According to LAK on r²SCAN geometries, MgZnO2 (Pmc21) with Nb on 3.12% of the Zn sites (6.6×10²⁰ cm⁻³) (ordered alloy, periodic array of neutral dopants, at the undoped r2SCAN lattice, no spin-orbit coupling) (remark: not checked against measurements) has a mean energy of the second-lowest majority-spin Nb d level in the conduction band above the valence band edge of 5.01 eV, a minimum energy of the second-lowest majority-spin Nb d band within the conduction band, measured from the valence-band edge of 4.88 eV, a second-lowest majority-spin Nb d CB-level top, E − E<sub>VBM</sub> of 5.13 eV, a filling fraction of the second-lowest Nb d level in the conduction band for the majority spin of 0.0 % and a percentage of the second-lowest majority-spin Nb d level in the conduction band residing on the Nb atom of 59 %.